CCHCHC* dissociation to 2 CHC* on the Al/Ru termination of RuAl(110) / rev-vdW-DF2 (remark: this method missed its lab check) / activation barrier from the adsorbed reactant 1.13 eV
Si dangling bond bonded to two O atoms and one Si atom near the interface between SiO2 and Si(111), 1.4 Å into the amorphous SiO2 from interface 1, total charge -1, reaction: Si-H + H in a bond of the channel → bare Si + H2 / HSE (remark: one path at one site in one model; the bonds that change differ from those named; a lower spin state wasn't relaxed; this method missed its lab check) / energy of the initial state relative to the neutral dangling bond alone, H2 in the gas and an electron at the conduction edge of Si -0.73 eV / energy of the transition state relative to the neutral dangling bond alone, H2 in the gas and an electron at the conduction edge of Si 1.00 eV / energy of the final state relative to the neutral dangling bond alone, H2 in the gas and an electron at the conduction edge of Si 0.66 eV
hexagonal lanthanum oxide [P-3m1, No. 164], Mn interstitial / HSE (remark: a lower state may be missing; less sure for a partly filled d or f shell; r2SCAN misplaces the host's 4f levels; the host's gap may be too narrow; this method missed its lab check) / transition level above valence band (+1/-1) 4.52 eV / transition level below conduction band (+1/-1) 0.72 eV / transition level above valence band (-1/-3) 4.78 eV / transition level below conduction band (-1/-3) 0.45 eV / transition level above valence band (-3/-5) 4.88 eV / transition level below conduction band (-3/-5) 0.36 eV
amorphous indium gallium zinc oxide with an atomic ratio of In:Ga:Zn = 2:1:2, O atom (bonded to 1 Ga and 3 Zn; 2.88 Å from the defect) at an O vacancy with one H 3.2 Å away (charge -1; as H on metal; the missing O was bonded to 1 In, 1 Ga and 2 Zn; the metals nearest to the vacant site are Ga at 1.5 Å, In at 1.9 Å, Zn at 2.2 Å, In at 3.0 Å and In at 3.6 Å) / r²SCAN (remark: such values missed their lab check; a learned potential made the glass; metals trap two of the electrons, and in HSE06 such forms are almost never as stable as charge +1) / quadrupole coupling C_Q of ¹⁷O -2.78 MHz / field-gradient asymmetry η 0.81
diamond cubic silicon, Ni interstitial neighboring substitutional Ga, charge 0, spin 1/2, about Cs symmetry, nucleus: Si with 1 Ni at 2.33 Å, 3 Si at 2.34 to 2.37 Å and 1 Ga at 2.55 Å, 2.33 Å from the atom with the most spin, mean of 2 alike / DD-PBE0 on HSE06 geometries / net spin on the atom (in its Voronoi cell) 0.077 electrons
adsorbed ruthenium cluster of 6 atoms on single-layer MoTe2, most stable 3D or vertical isomer / r2SCAN+rVV10 (remark: its magnetic state differs between methods) / shortest Ru-Ru distance within the cluster 2.45 Å / shortest distance to a surface Te atom 2.50 Å / net Bader charge on the cluster -0.13 e / net Hirshfeld spin moment on the cluster 8.7 μB / adhesion energy against the free cluster frozen in this shape (positive if bound) 5.93 eV
hydroxylated (001) surface of monoclinic HfO2 with 7.6 bridging OH groups per nm², surface O atom (bonded to 2 Hf, and to Sn of the adsorbate; 0.1 Å below the adsorbate-free surface's top heavy atom) beside reacted Sn(NMe2)4 (turned into C8H25N4Sn (with H from the slab, on Hf and O)), surface concentration Γ = 0.95 nm⁻² / PBEsol ΔSCF on r2SCAN+rVV10 geometries (remark: its lab check passed, but had no case like this; other products may be lower) / core-level O 1s binding energy (from the vacuum level of the adsorbate-free surface, calibrated to one measured line) 535.22 eV / core-level O 1s binding-energy shift (relative to the substrate's own line) -0.18 eV
wurtzite ZnS doped with 16.7% Ca on the cation sites, no applied stress, one quasirandom Zn40Ca8S48 supercell, single-domain homogeneous reversal by way of the h-BN-type structure / r²SCAN (remark: not checked against measurements) / switching barrier 241.5 meV per formula unit / energy of the reversed state relative to the start, with the dopants left in place 1.0 meV per formula unit / spontaneous polarization (half the charge switched along c) 56.9 μC/cm²
H-covered Si0.5Ge0.5(100) surface (2×1, 1 H on each dimer atom), etch step (*GeH)(*Si)2SiH + H(g) → (*GeH)(*Si)SiH2 + *Si• (H• breaking the Si-Si back bond), at a site with one Si that starts bonded to H at 1.49, Si at 2.35, Si at 2.36 and Ge at 2.46 Å, whose 2.36 Å bond breaks, 1.22 nm² cell / RPBE//r2SCAN+rVV10 (remark: not checked against measurements; one random arrangement of the alloy) / reaction energy (from the separated reactants to the product) -0.91 eV
reaction CoH(PF3)4* → CoH(PF3)3* + PF3* on the Co/Si termination of CoSi(100) precovered by CH3 at 5.1 per nm², surface cell area 1.56 nm² / rev-vdW-DF2 (remark: this method missed its lab check on clean surfaces' barriers; only an estimate, as no saddle converged) / energy of the transition state relative to the gas-phase reactant 0.88 eV
V-doped 2H-WS2 (P63/mmc) with 3.12% of W sites substituted (5.7×10²⁰ cm⁻³), bulk layered compound, periodic impurities in the neutral charge state, lattice vectors from r2SCAN+rVV10 before doping, SOC off / HSE06 on r2SCAN+rVV10 geometries (remark: not checked against measurements) / Fermi level below the valence band edge (undoped host with as many holes in jellium) 0.395 eV
a shorted capacitor of tetragonal (P4mm) KNbO3 (001) between Rh(001) electrodes, 16 cation planes thick, ending in NbO2 below and KO above, fcc Rh strained to fit the film, abrupt single-domain model, polarized toward the top interface, reached by spontaneous reversal from the opposite polarity / PBEsol on r2SCAN+rVV10 geometries (remark: the same calculation in HSE06 missed its lab check; a band edge is near the Fermi level in r2SCAN+rVV10, so carriers may spill into the film) / electron barrier (interface that the polarization points away from) 0.08 eV / electron barrier (interface that the polarization points toward) -0.04 eV / hole barrier (interface that the polarization points away from) 1.48 eV / hole barrier (interface that the polarization points toward) 1.59 eV
boron nitride [F-43m, No. 216], H interstitial neighboring B-site C, charge +1, spin 1/2, about C3v symmetry, nucleus: B with 4 N at 1.53 to 1.57 Å, 2.3 Å from the atom with the most spin, mean of 3 alike / DD-PBE0 on HSE06 geometries / isotropic ¹¹B hyperfine coupling a 18.8 MHz / axial ¹¹B hyperfine coupling b (A∥ = a + 2b) 2.24 MHz / quadrupole coupling eQVzz/h of ¹¹B 0.63 MHz / net spin on the atom (in its Voronoi cell) 0.020 electrons
baddeleyite (zirconia), O-site Se, O site, CN = 4 (Zr), d_avg = 2.21 Å, M = 1 μB (q = +5), 0 μB (q = +4) / DD-r2SCAN (remark: it has rearranged away from the named sites; one charge is never the lowest (negative U); an unsure charge correction; the host also self-traps holes; such barriers missed their lab check, and real ones can be far lower) / classical capture barrier from the configuration-coordinate curves (hole capture at charge +4) 0.02 eV / Marcus capture barrier (hole capture at charge +4) 0.03 eV
rock-salt magnesium oxide, Mg-site Li neighboring Mg-site Ga, charge +1, spin 1/2, about Cs symmetry, nucleus: Li with 6 O at 1.96 to 2.31 Å, part of the defect, 2.31 Å from the atom with the most spin / r2SCAN on HSE06 geometries (remark: HSE06, which gave the structure, may spread the hole too far) / isotropic ⁷Li hyperfine coupling a -3.17 MHz / axial ⁷Li hyperfine coupling b (A∥ = a + 2b) 1.14 MHz / quadrupole coupling eQVzz/h of ⁷Li -0.03 MHz / net spin on the atom (in its Voronoi cell) 0.000 electrons
AlAs4In3 [P-43m, No. 215], In-site Cd, ordered phase of the alloy / HSE (remark: spin-orbit coupling matters here, and is left out; may be too deep; not checked against measurements) / transition level above valence band (0/-1) 0.18 eV / transition level below conduction band (0/-1) 0.86 eV